Simulation summary

With PBEsol on r2SCAN+rVV10 geometries, we obtain for a shorted capacitor of polar (Pca21) Hf0.5Zr0.5O2 (111) between Ir(111) electrodes (6 cation planes thick, ordered alloy, fcc Ir strained to fit the film, abrupt single-domain model, polarization counted from cubic fluorite, with 1/2 F added for each outermost cation at its top interface, at the top electrode) (remark: the same calculation in r2SCAN+rVV10 missed its lab check; includes any change in the interface's bonding) a change in the electron barrier on polarization switching (pointing away from the electrode minus toward it) of -0.10 eV.
With LDA on r2SCAN+rVV10 geometries, we obtain for a shorted capacitor of polar (Pca21) Hf0.5Zr0.5O2 (001) between Mo(110) electrodes (8 cation planes thick, ordered alloy, bcc Mo strained to fit the film, single domain, polarization counted from cubic fluorite, with Sn in place of all the outermost cations at its top interface, at the bottom electrode) (remark: the same calculation in r2SCAN+rVV10 missed its lab check; an interface reacted; includes any change in the interface's bonding) a change in the electron barrier on polarization switching (pointing away from the electrode minus toward it) of 0.11 eV.
With RPBE on r2SCAN+rVV10 geometries, we obtain for an orthorhombic (Pca2_1) Hf0.5Zr0.5O2(001) ferroelectric capacitor with W(110) electrodes at zero bias (8 cation planes thick, ordered alloy, bcc W strained to fit the film, abrupt single-domain model, polarization counted from cubic fluorite, with 1 O removed for each outermost cation at its top interface, at the top electrode) (remark: the same calculation in r2SCAN+rVV10 missed its lab check; includes any change in the interface's bonding) a change in the electron barrier on polarization switching (pointing away from the electrode minus toward it) of 0.84 eV.
Calculations on a short-circuited SrVO3(001)/wurtzite GaN(0001)/SrVO3(001) capacitor with SrO-terminated electrodes (film thickness 8 cation planes, cubic perovskite SrVO3 electrodes strained to the film, sharp interfaces, single domain) with PBEsol on r2SCAN+rVV10 geometries (remark: the same calculation in r2SCAN+rVV10 missed its lab check; an electrode reconstructed; sensitive to spin; carriers spilled into the film in r2SCAN+rVV10, so barriers and fields reflect a pinned band edge, not the interface; includes any change in the interface's bonding) yield a change in the electron barrier on polarization switching (pointing away from the electrode minus toward it) of 2.76 eV.